Simulation summary

Task: estimate the SevenNet-0 (machine-learned potential) result for rutile NbO2 in P42/mnm.
Answer: arithmetic mean of the Voigt and Reuss shear moduli 68.38 GPa, Young's modulus (Voigt–Reuss–Hill average) 186.0 GPa, elastic tensor component C11 294.8 GPa, elastic tensor component C12 246.6 GPa, elastic tensor component C13 162.6 GPa and elastic tensor component C33 281.9 GPa
As measured, NbO2 (tetragonal, I41/a) has a shear modulus of 97.7 GPa (298 K, Hill average from single-crystal constants, ultrasonic pulse).

Q: What does DFT-PBE give for tetragonal ordered Ga0.5Al0.5P in P-4m2, tetragonal (-1.5% uniaxial strain along [100])?
A: The unit-cell parameter c is 5.538 angstrom, the ρ_calc is 3.179 g/cm³, the average nearest-neighbor distance ⟨d_NN⟩ is 2.374 angstrom, the shortest bond length from Ga to its first coordination sphere is 2.377 angstrom and the largest Ga–ligand distance in the first coordination shell is 2.387 angstrom.

Q: What does GLLB-SC give for MgCd2Zn3O6 in Cm (at 10 GPa)?
A: The calculated energy gap is 2.10 eV.

Task: estimate the DFT (LDA) result for hexagonal CoSi in P63/mmc, hexagonal.
Answer: DOS within ~0.2 eV of E_F 0.487 states/eV per atom and average Fermi velocity 5.485 10⁵ m/s

Q: What does DFT-r2SCAN give for monoclinic O6Si2SnZn in C2/c, monoclinic (+1.5% biaxial strain in the (100) plane)?
A: The calculated energy gap is 3.56 eV.

Task: estimate the DFT-r2SCAN result for orthorhombic In2O5Sn in Pnma, orthorhombic.
Answer: direction-averaged hole mass m_h (harmonic mean) 1.558 m_e

Q: What does DFT-PBEsol give for cubic Mn3NZn in Pm-3m, cubic (-3% biaxial strain in the (001) plane, other dimensions held)?
A: The average nearest-neighbor distance ⟨d_NN⟩ is 1.968 angstrom, the shortest bond length from Zn to its first coordination sphere is 2.556 angstrom and the largest Zn–ligand distance in the first coordination shell is 2.596 angstrom.

Q: What does DFT-PBEsol give for InB2AlN4 in P-4m2?
A: The elastic tensor component C33 is 467.3 GPa, the elastic tensor component C44 is 149.4 GPa, the VRH Poisson's ratio is 0.259, the polycrystalline longitudinal sound velocity is 9.201 km s⁻¹, the v_t (polycrystal) is 5.250 km s⁻¹ and the Debye temperature derived from elastic moduli is 836.1 K.